First-principles data

1. initially clean Si(100)-p(2×2) buckled-dimer surface with F at a coverage of 13.5 × 10¹⁴ cm⁻², one impact of a neutral 75 eV Ar atom, perpendicular incidence, impact site 0.1 Å from the centre of the largest hollow among the top atoms, path missing F (0.5 Å below the top) by 1.44 Å and Si (3.5 Å below the top) by 0.89 Å, slab temperature 0 K: PBEsol on r2SCAN geometries (remark: not checked against measurements; the slab is thin for this impact; one trajectory, not a mean) lasting energy change (of the relaxed slab holding the Ar and whatever left it, at rest, over the untouched slab and the free projectile) 9.73 eV
2. α-quartz SiO2(0001) with 9.7 geminal silanols per nm², after adding 2.8 HF per nm², one impact of a neutral 50 eV Ar atom, incident along the normal, on a line that passes 1.49 Å from H 2.4 Å above the top and 1.65 Å from O 1.6 Å above the top, slab at 0 K: r²SCAN (remark: not checked against measurements; a longer run might end differently; one trajectory, not a mean) lasting energy change (of the relaxed slab holding the Ar and whatever left it, at rest, over the untouched slab and the free projectile) 2.34 eV